DFT results

Compound; Case; Theory; Remark; Result
gaseous trisilane (Si3H8); "Si atom (bonded to 3 H and Si; one of 2 alike), free molecule"; r2SCAN on r2SCAN+rVV10 geometries; -; "ground-state Bader charge of Si 1.88 e; final-state partial charge on Si from Bader analysis, including the charge of the core hole 0.89 e"
Sc,F-codoped polar orthorhombic HfO2 (Pca2₁) with Sc on 3.12% of cation sites and F on 1.56% of anion sites; fully relaxed, single Hf31ScO63F SQS; HSE06; not checked against measurements; "a-axis lattice constant 5.244 Å; unit-cell dimension along the b axis 5.034 Å; lattice constant c 5.064 Å"